[DFT (r2SCAN)] MgIn3Sn3 (R-3, no. 148): N(E_F) = 0.48 per eV per atom
[DFT (r2SCAN)] Ba2ScPd4Sb3 (P-4m2, no. 115): heat of formation = -0.91 eV per atom
[DFT (r2SCAN)] titania-II (Pbcn, no. 60): electron effective mass along [100] = 2.6 m_0, electron effective mass along c = 3.1 m_0, b-axis electron effective mass = 4.5 m_0; vs expt.: TiO2 (anatase, I41/amd): electron mass 1 m_e (single crystal)
[hybrid DFT (HSE06)] Hf3TeCl7 (Cm): calculated E_g (direct) = 1.02 eV, calculated E_gap with SO coupling = 0.99 eV
[r2SCAN+rVV10] Rb2ReI2Cl4 (C2/m): separation of the two highest valence bands in the VBM spin channel = 0.00 eV
[DFT (r2SCAN)] palladium tetrafluoride (Fdd2, no. 43): mean Bader charge on palladium atoms = 1.90 e, mean Bader charge on fluorine atoms = -0.47 e
[hybrid DFT (HSE06)] Sr2CoReO6 (P21/c, no. 14): calculated band gap = 1.03 eV
[DFT (r2SCAN)] Sc2Ni3Zn2 (R-3m): worst-axis ρ_0λ = 16.3 ×10⁻¹⁶ Ω m²
[DFT (r2SCAN)] Pd6Ag3Sb (P21/m, no. 11): nearest-neighbour bond length d(Pd–Sb) = 2.59 Å, nearest-neighbour spacing d(Pd–Pd) = 2.71 Å, nearest-neighbour bond length d(Pd–Ag) = 2.77 Å
[r2SCAN + spin-orbit coupling] K2Pt(H2O2)(CN)4 (C2/c, no. 15): valence-band spin-splitting energy = 0.00 meV, valence-band spin-splitting coefficient α = 0.00 eV Å, spin splitting of the conduction band = 0.00 meV, conduction-band spin-splitting constant α = 0.00 eV Å
[DFT (r2SCAN)] Ca3BeON2 (P4/mmm, no. 123): m*_DOS (electrons) = 0.40 m_0, N_c at room temperature = 6.4e+18 cm^-3, energy of the next conduction band above the lowest one = 0.51 eV, m_h* = 0.99 m_0, density-of-states mass m_d* for holes = 2.0 m_0, valence-band effective DOS at room temperature = 6.9e+19 cm^-3
[DFT (r2SCAN)] Ta4Nb5W (P4/mmm, no. 123): heat of formation = 0.00 eV per atom
[DFT (r2SCAN)] SrAg2ZnGa (Imm2, no. 44): avg. Bader vol. (Sr) = 19.9 Å3, avg. Bader vol. (Ag) = 24.1 Å3, avg. Bader vol. (Zn) = 19.3 Å3, avg. Bader vol. (Ga) = 21.8 Å3
[DFT (r2SCAN)] ZrPd12Sn3 (P4/mmm, no. 123): volume = 16.0 A^3/atom
[DFT (r2SCAN)] NiCuAl (Cmcm, no. 63): Re(ε) at 633 nm = -8.3, imaginary dielectric function ε_2(633 nm) = 9.9
[r2SCAN+rVV10] Na3MnPu2Se6 (C2/m): volume = 24.7 A^3/atom
[DFT (r2SCAN)] TiW2Rh9 (P4/mmm, no. 123): volume = 14.1 A^3/atom
[DFT (r2SCAN)] MnRuAs4 (P2/m, no. 10): volume = 17.2 A^3/atom
[DFT (r2SCAN)] Y3RhGe3 (C2/m): spectral reflectance R(λ) at 450 nm = 44 %, spectral reflectance R(λ) at 550 nm = 43 %, spectral reflectance R(λ) at 633 nm = 41 %, spectral reflectance R(λ) at 650 nm = 41 %
[DFT (r2SCAN)] Ba6Pt3Au (P21/m, no. 11): mean Bader charge on barium atoms = 1.11 e, mean Bader charge on platinum atoms = -1.75 e, mean Bader charge on gold atoms = -1.41 e
[DFT (r2SCAN)] Y2Cu5Zn5 (Pmmm, no. 47): Re(ε) at 633 nm = -11, imaginary dielectric function ε_2(633 nm) = 8.2
[r2SCAN+rVV10] Bi2Cu2InO4S2 (I4/mmm): worst-axis ρ_0λ = 966 ×10⁻¹⁶ Ω m²
[DFT (r2SCAN)] Mg2RuIrSn4 (Amm2, no. 38): avg. Bader vol. (Mg) = 7.1 Å3, avg. Bader vol. (Ru) = 25.4 Å3, avg. Bader vol. (Ir) = 28.7 Å3, avg. Bader vol. (Sn) = 23.7 Å3
[DFT (r2SCAN)] Ni4Zn3Ga2 (C2/m, no. 12): orbital-resolved DOS at E_F for Ni 3d (eV⁻¹ per Ni atom) = 0.45, orbital-resolved DOS at E_F for Zn 3d (eV⁻¹ per Zn atom) = 0.010, orbital-resolved DOS at E_F for Ga 4s (eV⁻¹ per Ga atom) = 0.046, orbital-resolved DOS at E_F for Ga 4p (eV⁻¹ per Ga atom) = 0.35